{"compound": "SrV₄O₁₀", "space_group": "P1̄", "method": "r2SCAN+U", "avg. Bader vol. (Sr) [Å3]": 17.6, "avg. Bader vol. (V) [Å3]": 6.9, "avg. Bader vol. (O) [Å3]": 14.3}
{"compound": "Sm₃Ru₂Ge₄", "space_group": "C2/m", "method": "r2SCAN", "avg. Bader vol. (Sm) [Å3]": 19.0, "avg. Bader vol. (Ru) [Å3]": 20.5, "avg. Bader vol. (Ge) [Å3]": 21.9}